DFT results

C₃H₆ClN₃ (P2₁/c, #14) was studied in r²SCAN+rVV10, where its b-axis electron effective mass equals 2.9 m_0, its conduction-band effective mass at 8° from the c axis equals 13 m_0 and its CB effective mass me* at 8° from the a* direction equals 36 m_0.